r2SCAN shifted to the HSE06 gap with spin–orbit coupling run on Fr2NiPo2 (space group Immm) finished: refractive index extrapolated to infinite wavelength = 2.83, ε_inf = 8.02, refractive index at a wavelength of 589 nm = 3.44, optical anisotropy Δn in the long-wavelength limit = 0.910, birefringence at 589 nm = 1.880, direct absorption onset at α = 1 μm⁻¹ = 1.40 eV
r2SCAN+rVV10 shifted to the HSE06 gap run on Tl3La2NdTe6 (space group C2/m) finished: refractive index extrapolated to infinite wavelength = 2.89, ε_inf = 8.38, refractive index at a wavelength of 589 nm = 3.30, optical anisotropy Δn in the long-wavelength limit = 0.007, birefringence at 589 nm = 0.010, direct absorption onset at α = 1 μm⁻¹ = 2.44 eV
r2SCAN+rVV10 shifted to the HSE06 gap run on Rb3K4AgCl8 (space group C2/m) finished: refractive index extrapolated to infinite wavelength = 1.59, ε_inf = 2.52, refractive index at a wavelength of 589 nm = 1.60, optical anisotropy Δn in the long-wavelength limit = 0.009, birefringence at 589 nm = 0.010, Abbe number Vd = 47
r2SCAN shifted to the HSE06 gap run on Ba2ZnSi2O7 (space group C2/c) finished: refractive index extrapolated to infinite wavelength = 1.70, ε_inf = 2.90, refractive index at a wavelength of 589 nm = 1.72, optical anisotropy Δn in the long-wavelength limit = 0.017, birefringence at 589 nm = 0.017, Abbe number Vd = 61
r2SCAN+rVV10 shifted to the HSE06 gap run on KHfSe2F (space group P21/m) finished: refractive index extrapolated to infinite wavelength = 2.32, ε_inf = 5.39, refractive index at a wavelength of 589 nm = 2.61, optical anisotropy Δn in the long-wavelength limit = 0.572, birefringence at 589 nm = 1.007, direct absorption onset at α = 1 μm⁻¹ = 2.46 eV
r2SCAN+rVV10 shifted to the HSE06 gap run on C10H12BrNO3S (space group P21) finished: refractive index extrapolated to infinite wavelength = 1.72, ε_inf = 2.95, refractive index at a wavelength of 589 nm = 1.75, optical anisotropy Δn in the long-wavelength limit = 0.199, birefringence at 589 nm = 0.230, Abbe number Vd = 30
r2SCAN shifted to the HSE06 gap run on Li2MnSnS4 (space group Pc) finished: refractive index extrapolated to infinite wavelength = 2.15, ε_inf = 4.62, refractive index at a wavelength of 589 nm = 2.25, optical anisotropy Δn in the long-wavelength limit = 0.031, birefringence at 589 nm = 0.042, Abbe number Vd = 15
r2SCAN shifted to the HSE06 gap run on ZrO2 (space group Pnma) finished: refractive index extrapolated to infinite wavelength = 2.09, ε_inf = 4.37, refractive index at a wavelength of 589 nm = 2.13, optical anisotropy Δn in the long-wavelength limit = 0.034, birefringence at 589 nm = 0.035, Abbe number Vd = 42; vs experiment: ZrO2 (phase not stated): refractive index = 2.2 (average index), size of the birefringence = 0.07; ZrO2 (tetragonal, P42/nmc): electronic permittivity = 4.9 (average over directions)
r2SCAN+rVV10 shifted to the HSE06 gap run on C4H6CdClN3O3S (space group P-1) finished: refractive index extrapolated to infinite wavelength = 1.71, ε_inf = 2.93, refractive index at a wavelength of 589 nm = 1.73, optical anisotropy Δn in the long-wavelength limit = 0.137, birefringence at 589 nm = 0.146, Abbe number Vd = 53
r2SCAN+rVV10 shifted to the HSE06 gap run on ordered Mg0.75Zn0.25Se (space group P-43m) finished: refractive index extrapolated to infinite wavelength = 2.17, ε_inf = 4.73, refractive index at a wavelength of 589 nm = 2.27, Abbe number Vd = 16, direct absorption onset at α = 1 μm⁻¹ = 3.27 eV, theoretical onset–gap separation (E_onset − E_gap) = 0.02 eV
r2SCAN+rVV10 shifted to the HSE06 gap run on TlAuCl4 (space group C2/c) finished: refractive index extrapolated to infinite wavelength = 2.13, ε_inf = 4.55, refractive index at a wavelength of 589 nm = 2.27, optical anisotropy Δn in the long-wavelength limit = 0.175, birefringence at 589 nm = 0.224, direct absorption onset at α = 1 μm⁻¹ = 2.55 eV
r2SCAN+rVV10 shifted to the HSE06 gap run on chalcopyrite ZnSnAs2 finished: refractive index extrapolated to infinite wavelength = 3.52, ε_inf = 12.4, refractive index at a wavelength of 589 nm = 4.35, optical anisotropy Δn in the long-wavelength limit = 0.028, birefringence at 589 nm = 0.028, direct absorption onset at α = 1 μm⁻¹ = 0.82 eV; vs experiment: electronic permittivity = 13 (in the basal plane)
r2SCAN shifted to the HSE06 gap run on NaTm(CO3)2 (space group C2/c) finished: refractive index extrapolated to infinite wavelength = 1.63, ε_inf = 2.65, refractive index at a wavelength of 589 nm = 1.64, optical anisotropy Δn in the long-wavelength limit = 0.182, birefringence at 589 nm = 0.191, Abbe number Vd = 63
r2SCAN shifted to the HSE06 gap run on MgCdO2 (space group Cm) finished: refractive index extrapolated to infinite wavelength = 1.90, ε_inf = 3.61, refractive index at a wavelength of 589 nm = 2.01, optical anisotropy Δn in the long-wavelength limit = 0.025, birefringence at 589 nm = 0.022, direct absorption onset at α = 1 μm⁻¹ = 2.46 eV
r2SCAN+rVV10 shifted to the HSE06 gap run on LaZnInTe3 (space group Cmcm) finished: refractive index extrapolated to infinite wavelength = 3.12, ε_inf = 9.75, refractive index at a wavelength of 589 nm = 3.73, optical anisotropy Δn in the long-wavelength limit = 0.198, birefringence at 589 nm = 0.521, direct absorption onset at α = 1 μm⁻¹ = 1.66 eV
r2SCAN+U shifted to the HSE06 gap run on CeAsO3 (space group P21/m) finished: refractive index extrapolated to infinite wavelength = 2.04, ε_inf = 4.18, refractive index at a wavelength of 589 nm = 2.09, optical anisotropy Δn in the long-wavelength limit = 0.043, birefringence at 589 nm = 0.045, Abbe number Vd = 37
r2SCAN+U shifted to the HSE06 gap run on weberite-type Ag2NiInF7 finished: refractive index extrapolated to infinite wavelength = 1.58, ε_inf = 2.51, refractive index at a wavelength of 589 nm = 1.60, optical anisotropy Δn in the long-wavelength limit = 0.011, birefringence at 589 nm = 0.011, Abbe number Vd = 49
r2SCAN shifted to the HSE06 gap with spin–orbit coupling run on W2MoTe2Se4 (space group P3m1) finished: refractive index extrapolated to infinite wavelength = 3.63, ε_inf = 13.2, refractive index at a wavelength of 589 nm = 4.23, optical anisotropy Δn in the long-wavelength limit = 0.822, birefringence at 589 nm = 1.192, direct absorption onset at α = 1 μm⁻¹ = 1.32 eV
r2SCAN+rVV10 shifted to the HSE06 gap run on CsHgAsSe3 (space group P21/c) finished: refractive index extrapolated to infinite wavelength = 2.53, ε_inf = 6.40, refractive index at a wavelength of 589 nm = 2.84, optical anisotropy Δn in the long-wavelength limit = 0.217, birefringence at 589 nm = 0.251, direct absorption onset at α = 1 μm⁻¹ = 2.41 eV
r2SCAN shifted to the HSE06 gap with spin–orbit coupling run on RbKAgBi (space group Amm2) finished: refractive index extrapolated to infinite wavelength = 2.86, ε_inf = 8.17, refractive index at a wavelength of 589 nm = 3.75, optical anisotropy Δn in the long-wavelength limit = 0.588, birefringence at 589 nm = 1.560, direct absorption onset at α = 1 μm⁻¹ = 1.44 eV
r2SCAN+rVV10 shifted to the HSE06 gap run on C16H18FNO2 (space group C2) finished: refractive index extrapolated to infinite wavelength = 1.67, ε_inf = 2.79, refractive index at a wavelength of 589 nm = 1.70, optical anisotropy Δn in the long-wavelength limit = 0.093, birefringence at 589 nm = 0.102, Abbe number Vd = 29
r2SCAN+U+rVV10 shifted to the HSE06 gap run on CuMn2Br5 (space group Cm) finished: refractive index extrapolated to infinite wavelength = 1.82, ε_inf = 3.32, refractive index at a wavelength of 589 nm = 1.87, optical anisotropy Δn in the long-wavelength limit = 0.099, birefringence at 589 nm = 0.106, Abbe number Vd = 24
r2SCAN shifted to the HSE06 gap run on SrPuO2(SeO3)2 (space group P-1) finished: refractive index extrapolated to infinite wavelength = 1.88, ε_inf = 3.53, refractive index at a wavelength of 589 nm = 1.95, optical anisotropy Δn in the long-wavelength limit = 0.099, birefringence at 589 nm = 0.128, direct absorption onset at α = 1 μm⁻¹ = 2.65 eV
r2SCAN+rVV10 shifted to the HSE06 gap run on C14H18Br2N2Pd (space group P-1) finished: refractive index extrapolated to infinite wavelength = 1.82, ε_inf = 3.31, refractive index at a wavelength of 589 nm = 1.86, optical anisotropy Δn in the long-wavelength limit = 0.146, birefringence at 589 nm = 0.152, Abbe number Vd = 25